First-principles data

Compound	System	Functional	Remark	Result
methyl-functionalized amorphous SiO2 (model of SiOCH) with 2.8 Si-CH3/nm² and 1.4 OH/nm²	reaction C2F3O2* + H2 → CF3COOH + H* at a full inhibitor layer of CF3COOH (bound by CF3COOH + OH* → C2O2F3* + H2O; 0.7 per nm²), 1.45 nm² supercell, gas pressure 10 Pa	transition-state theory on optB88-vdW//r²SCAN+rVV10	r2SCAN+rVV10 missed its lab check on layers' densities and losses; one patch of a glass that a learned potential made; the slab may have a lower form	log10 of the site-normalized net reaction rate in s⁻¹ at 150 °C, with competing channels neglected -19.4; log10 of the site-normalized net reaction rate in s⁻¹ at 250 °C, with competing channels neglected -15.3; log10 of the site-normalized net reaction rate in s⁻¹ at 350 °C, with competing channels neglected -12.5; log10 of the site-normalized net reaction rate in s⁻¹ at 450 °C, with competing channels neglected -10.5
a-Al2O3 with a surface OH coverage of 7.2 per nm²	reaction C2H3O2* + H2O → AcOH + OH* at a full inhibitor layer of acetic acid (bound by AcOH + OH* → C2H3O2* + H2O; 5.4 per nm²), 1.11 nm² supercell, gas pressure 10 Pa	transition-state theory on rev-vdW-DF2//r²SCAN+rVV10	r2SCAN+rVV10 missed its lab check on layers' densities and losses; a higher saddle may lie on the way; one patch of a glass that a learned potential made; the loss may only thin the layer; the slab has a lower form; the top comes before the co-reactant splits; with estimated vibrations	log10 of the site-normalized net reaction rate in s⁻¹ at 150 °C, with competing channels neglected -5.9; log10 of the site-normalized net reaction rate in s⁻¹ at 250 °C, with competing channels neglected -4.6; log10 of the site-normalized net reaction rate in s⁻¹ at 350 °C, with competing channels neglected -3.8; log10 of the site-normalized net reaction rate in s⁻¹ at 450 °C, with competing channels neglected -3.2
amorphous Si3N4 with surface densities of 4.3 NH2 and 4.3 NH per nm²	reaction N-H* + Hf(MeCp)2Me2 → N-Hf(MeCp)Me2* + MeCpH (Hf(MeCp)2Me2 = dimethylbis(methylcyclopentadienyl)hafnium), 2.33 nm² supercell, gas pressure 10 Pa	transition-state theory on r²SCAN+rVV10	this method missed its lab check on sticking probabilities; its edge-sharing tetrahedra may be unusually reactive; one patch of a glass that a learned potential made; the slab has a lower form; with estimated vibrations	log10 of the site-normalized net reaction rate in s⁻¹ at 150 °C, with competing channels neglected -15.4; log10 of the site-normalized net reaction rate in s⁻¹ at 250 °C, with competing channels neglected -13.1; log10 of the site-normalized net reaction rate in s⁻¹ at 350 °C, with competing channels neglected -11.5; log10 of the site-normalized net reaction rate in s⁻¹ at 450 °C, with competing channels neglected -10.3
amorphous HfO2 with 6.7 OH per nm²	reaction Hf(NMe2)4 → HfC8H24N4(H)* (in which the surface's O-H bond parts, with what it took from the surface in brackets; Hf(NMe2)4 = tetrakis(dimethylamido)hafnium) at a full inhibitor layer of ethanethiol (bound by EtSH + OH* → C2H5S* + H2O; 3.3 per nm²), 1.19 nm² cell, gas at 10 Pa	transition-state theory on rev-vdW-DF2//r²SCAN+rVV10	not checked against measurements; an unconfirmed saddle; one patch of a glass that a learned potential made; the product can fall back, so it assumes a further step that takes 1 s; with estimated vibrations	log10 of the site-normalized net reaction rate in s⁻¹ at 150 °C, with competing channels neglected -8.1; log10 of the site-normalized net reaction rate in s⁻¹ at 250 °C, with competing channels neglected -10.5; log10 of the site-normalized net reaction rate in s⁻¹ at 350 °C, with competing channels neglected -12.2